Computed values

Formula; Case; Theory; Remark; Vacuum-level shift ΔE_vac from the unmodified surface, with the slab-interior potential as reference [eV]
hydroxyl-terminated bixbyite Y₂O₃(111) (3.1 bridging OH nm⁻²) with an additional 1.0 HCl nm⁻² adsorbed; 1.94 nm² surface cell; HSE06//r²SCAN+rVV10; a rebuilt layer, which a real surface needn't reach; 0.31
fluorinated α-Al₂O₃(0001) (15.3 bridging F/nm²) after adsorption of 2.9 HF/nm²; 1.37 nm² surface cell; r²SCAN+rVV10; a rebuilt layer, which a real surface needn't reach; -0.09
F-substituted OH/Si(111) (one OH atop each outermost Si, 7.8 OH per nm² replaced); 1.15 nm² surface cell; RPBE//r²SCAN+rVV10; r2SCAN+rVV10 missed its lab check on level shifts; 2.19
hexagonal La₂O₃(0001), originally bare, with an adsorbed HBr density of 0.8 nm⁻²; 1.20 nm² surface cell; HSE06//r²SCAN+rVV10; -; 0.42
(101) surface of α-cristobalite SiO₂ with 4.9 single silanols per nm², after replacing 1.2 OH per nm² with Cl; 1.63 nm² surface cell; HSE06//r²SCAN+rVV10; -; 0.17
GaN (101̄0) slab with every top Ga bonded to one OH and every top N to one H, after swapping 2.0 OH/nm² for F; 0.99 nm² surface cell; HSE06//r²SCAN+rVV10; -; 0.48
H/GaAs(110) with 13.3 H atoms nm⁻² adsorbed on the originally clean surface; 1.35 nm² surface cell; RPBE//r²SCAN+rVV10; "a rebuilt layer, which a real surface needn't reach; r2SCAN+rVV10 missed its lab check on level shifts"; -0.44
tetragonal SrTiO₃(001) surface with SrO termination, bare to begin with, plus 5.0 adsorbed HCl per nm²; 1.21 nm² surface cell; r²SCAN+rVV10; a rebuilt layer, which a real surface needn't reach; 2.61
Ge(100)-(2×1), with one Cl on each dimer atom, after adsorbing 12.5 O per nm²; 1.28 nm² cell; r²SCAN+rVV10; "a rebuilt layer, which a real surface needn't reach; this method missed its lab check on level shifts"; -0.14
4H-SiC(112̄0), clean before adsorbing 18.6 H nm⁻²; 1.07 nm² surface cell; rev-vdW-DF2//r²SCAN+rVV10; "a rebuilt layer, which a real surface needn't reach; r2SCAN+rVV10 missed its lab check on level shifts"; -0.86